DFT results

- ramsdellite-type TiO$_2$, (100) facet, t$_{film}$ = 9.4 Å: DFT-PBEsol surface energy 0.6 J/m² [expt.: TiO2 (rutile, P42/mnm): mean surface energy = 2.2 J/m² (surface enthalpy)]
- Ti$_3$NbO$_8$ (Cm, No. 8), V$_\text{O}^{×}$ center (site 6 of 8), supercell size: 36 atoms, reference: pure elements: DFT-PBEsol defect formation energy 5.3 eV
- delafossite CoPtO$_2$, Ni$_\text{Co}$ center, Ni doping level: 25%: WC spin polarisation near the Fermi level 36.24 %, net spin moment of the cell 1.325 μB, largest spin moment on one atom 0.935 μB
- PtIr$_2$ (Cmcm, No. 63), Co$_\text{Pt}$ center, 1 out of 12: DFT-HSE06 substitution energy -0.9 eV
- ordered LiBa$_{0.5}$Sr$_{0.25}$Ca$_{0.25}$Bi (C2/m, No. 12): r2SCAN+D3(BJ) (remark: doubtful: it includes the strain energy of another functional's geometry) energy of formation -1.0 eV per atom
- Al$_4$CdSb$_2$As$_2$Se (Pm, No. 6): TM energy of formation -0.3 eV per atom
- ZnNa$_2$SiSe$_4$ (I$\bar{4}$, No. 82), (100) facet, t$_{film}$ = 16.6 Å: DFT-HSE06 electron affinity 3.2 eV
- Ca2PtSi (R3m), Au substituting for Pt, 1 in 7: BEEF-vdW density of states within about 0.4 eV of the Fermi level 0.668 states/eV per atom
- beta-SrCN$_2$ (R$\bar{3}$m, No. 166), Ge$_\text{N}$ center, 1 out of 16: WC (remark: doubtful: it includes the strain energy of another functional's geometry) substitution energy 5.2 eV
- Ta2VO6 (Cm): MACE-MPA-0 (machine-learned potential) elastic Debye temperature 442.0 K
- PtMo$_2$Ti$_3$ (P4/mmm, No. 123), (110) facet, t$_{film}$ = 6.7 Å: DFT-r2SCAN work function 4.4 eV
- Ru$_3$Hf$_3$Ge$_2$Si (P$\bar{6}$2m, No. 189): DFT-HSE06 energy of formation -1.0 eV per atom